DFT results

Within r²SCAN, Ti6Si2P (space group P-62m) (remark: metallic, and in good metals electrons carry most of the heat) is found to have an electronic thermal conductivity from the Wiedemann–Franz law at room temperature of 25 W/mK, a bulk/shear modulus ratio of 1.64, a longitudinal wave speed c_L of 7.88 km s⁻¹, a transverse sound velocity of 4.57 km s⁻¹, a mean sound speed of 5.07 km s⁻¹, a Debye temperature of 608 K and a κ_ph,min of 1.5 W/mK.

Within r²SCAN, MgZrTi2 (space group P4mm, no. 99) (remark: metallic, and in good metals electrons carry most of the heat) is found to have an electronic thermal conductivity from the Wiedemann–Franz law at room temperature of 11 W/mK, a bulk/shear modulus ratio of 1.83, a longitudinal wave speed c_L of 5.58 km s⁻¹, a transverse sound velocity of 3.13 km s⁻¹, a mean sound speed of 3.49 km s⁻¹, a Debye temperature of 383 K and a κ_ph,min of 0.89 W/mK.

Within r²SCAN, SrMgCu2Si2 (space group P-3m1, no. 164) (remark: metallic, and in good metals electrons carry most of the heat) is found to have an electronic thermal conductivity from the Wiedemann–Franz law at room temperature of 41 W/mK, a bulk/shear modulus ratio of 1.48, a longitudinal wave speed c_L of 5.70 km s⁻¹, a transverse sound velocity of 3.39 km s⁻¹, a mean sound speed of 3.76 km s⁻¹, a Debye temperature of 425 K and a κ_ph,min of 1.0 W/mK.

Ca4AgZn (space group P4/mmm) was studied in r²SCAN (remark: metallic, and in good metals electrons carry most of the heat), where its electronic thermal conductivity from the Wiedemann–Franz law at room temperature equals 41 W/mK, its bulk/shear modulus ratio equals 1.94, its longitudinal wave speed c_L equals 3.89 km s⁻¹, its transverse sound velocity equals 2.15 km s⁻¹, its mean sound speed equals 2.40 km s⁻¹, its Debye temperature equals 228 K and its κ_ph,min equals 0.47 W/mK.